r2SCAN+rVV10 gives BaHAt (space group Pnma) a mass density of 6.02 g cm⁻³ and a formation energy with respect to competing phases of 61 meV atom⁻¹.